DFT results

RuIr5 [Cmmm], +3% biaxial strain in the (001) plane; DFT (r2SCAN); wavenumber of the lowest-lying optical phonon at the Brillouin zone centre (negative if imaginary): 91.20 cm⁻¹